| formula | space group | system | theory | result |
|---|---|---|---|---|
| ZrRuAl (100) surface | Cmcm | 6.1 Å slab | DFT-r2SCAN | average nearest-neighbour interatomic distance 2.583 Å; film thickness (nucleus to nucleus) 3.977 Å; shortest interatomic contact 2.508 Å |
| Ag9Cu (110) surface | Pmmm | 6.9 Å slab | DFT-r2SCAN | average nearest-neighbour interatomic distance 2.805 Å; film thickness (nucleus to nucleus) 4.704 Å; shortest interatomic contact 2.598 Å |
| Cu2CdSiS2Se2 (110) surface | Fmm2 | 11.1 Å slab | DFT-r2SCAN | average nearest-neighbour interatomic distance 2.264 Å; film thickness (nucleus to nucleus) 10.88 Å; shortest interatomic contact 2.043 Å |
| Sr2Pt2Sn (010) surface | C2/c | 8.9 Å slab | DFT-r2SCAN | average nearest-neighbour interatomic distance 2.816 Å; film thickness (nucleus to nucleus) 7.671 Å; shortest interatomic contact 2.622 Å |
| Ruddlesden-Popper Ba2SnO4 (100) surface | - | 4.2 Å slab | DFT-HSE06 | average nearest-neighbour interatomic distance 2.203 Å; film thickness (nucleus to nucleus) 3.152 Å; shortest interatomic contact 2.012 Å |
| NiCu5 (10-10) surface | P-3m1 | 8.7 Å slab | DFT-r2SCAN | average nearest-neighbour interatomic distance 2.453 Å; film thickness (nucleus to nucleus) 7.818 Å; shortest interatomic contact 2.415 Å |
| Mg5Y | R32 | (10-10) surface, 6.4 Å film | DFT-PBEsol | average nearest-neighbour interatomic distance 3.081 Å; film thickness (nucleus to nucleus) 6.530 Å; shortest interatomic contact 2.937 Å |
| Mg3Y3Zn2Al | - | (10-10) thin film, thickness t ≈ 13 Å (ordered-cell indices), Gd substitution at the outermost Y sites | DFT-PBEsol | average nearest-neighbour interatomic distance 2.865 Å; out-of-plane distance between the outermost atoms 14.67 Å; substituent–host NN distance in the slab 2.940 Å |
| NaCdAs (001) surface | Pnma | 8.0 Å slab | DFT-r2SCAN | average nearest-neighbour interatomic distance 2.745 Å; film thickness (nucleus to nucleus) 6.909 Å; shortest interatomic contact 2.607 Å |
| Ba2Sr7 | - | (10-11) thin film, around 10 Å thick, {811} surface in the parent cubic setting, substitutional Ca on the outermost Sr sites | DFT-PBEsol | average nearest-neighbour interatomic distance 3.959 Å; out-of-plane distance between the outermost atoms 9.182 Å; substituent–host NN distance in the slab 3.711 Å |
| LiCrBr4 | P2/m | freestanding sheet, N = 2 layers | r²SCAN+rVV10 | average nearest-neighbour interatomic distance 2.530 Å; out-of-plane distance between the outermost atoms 8.975 Å; mean interlayer spacing ⟨d⟩ 6.082 Å |
| Ir7Rh2 (11-20) surface | P-31m | 4.7 Å slab | DFT-r2SCAN | average nearest-neighbour interatomic distance 2.565 Å; film thickness (nucleus to nucleus) 3.364 Å; shortest interatomic contact 2.540 Å |